| crystal | space group | observed | functional | result |
|---|---|---|---|---|
| Ba2AuCd5 | Amm2 | - | r2SCAN | density 7.50 g/cm³; energy above competing phases 64 meV/atom; cohesive energy 1.97 eV/atom; states at Fermi level 0.59 per eV per atom |
| silver telluride (AgTe₂) | Pa-3, No. 205 | - | r²SCAN+rVV10 | density 7.15 g/cm³; energy above competing phases 10 meV/atom; cohesive energy 2.76 eV/atom; states at Fermi level 0.59 per eV per atom |
| Zn₃K₂GeP₄ | Cm, No. 8 | - | r²SCAN+rVV10 | density 3.63 g/cm³; cohesive energy 2.94 eV/atom; states at Fermi level 0.046 per eV per atom |
| Rb-Au-Zn compound RbAu₄Zn₄ | I4/m, No. 87 | - | r2SCAN | density 9.92 g/cm³; energy above competing phases 16 meV/atom; cohesive energy 2.54 eV/atom; states at Fermi level 0.31 per eV per atom |
| Ti-Mn-Rh compound Ti₄Mn₃Rh | Pmmm, No. 47 | - | r2SCAN | density 6.95 g/cm³; energy above competing phases 17 meV/atom; cohesive energy 4.57 eV/atom; states at Fermi level 0.59 per eV per atom |
| nickel titanium fluoride (NiTiF₆) | R-3, No. 148 | - | r²SCAN+U | density 3.63 g/cm³; energy above competing phases -45 meV/atom |
| Y3N2 | R-3m | - | r2SCAN | density 5.29 g/cm³; energy above competing phases 31 meV/atom; cohesive energy 5.92 eV/atom; states at Fermi level 0.40 per eV per atom |
| zirconium niobium nitride (ZrNbN) | P4/nmm, No. 129 | - | PBEsol | density 7.76 g/cm³; energy above competing phases 48 meV/atom; states at Fermi level 0.48 per eV per atom |
| Mg-Pd-In compound Mg₂Pd₃In | R-3m, No. 166 | - | r2SCAN | density 7.33 g/cm³; energy above competing phases 207 meV/atom; states at Fermi level 0.31 per eV per atom |
| Ca-Ga compound Ca₃Ga₄ | Immm, No. 71 | - | r2SCAN | density 3.84 g/cm³; energy above competing phases 12 meV/atom; cohesive energy 3.07 eV/atom; states at Fermi level 0.51 per eV per atom |
| alpha-Al2O3 | R-3c | density = 3.98 g/cm³ (sapphire, 293 K), cohesive energy = 6.38 eV per atom (rhombohedral, atomization enthalpy at 298 K, thermochemical cycle) | r2SCAN | density 3.99 g/cm³; energy above competing phases -313 meV/atom; cohesive energy 6.45 eV/atom |
| TaAl | Cmmm | - | r2SCAN | density 10.43 g/cm³; energy above competing phases 51 meV/atom; cohesive energy 6.05 eV/atom; states at Fermi level 0.33 per eV per atom |